Formula  Space group  Functional  Result
MnAg₄O₃S  P1, #1  r²SCAN+rVV10  formation energy -0.86 eV per atom
MnTh2N3  Immm  r2SCAN  volume 14.4 Å³ per atom
LiFe5O8  P4332  r²SCAN+U  formation energy -1.79 eV per atom
BeIrMn₃  P4mm, #99  r2SCAN  largest atomic moment 3.21 μB; magnetisation 0.00 T; size of the spin polarisation at Fermi level 0.00 %; lead of parallel spins over the best other order -152 meV per magnetic atom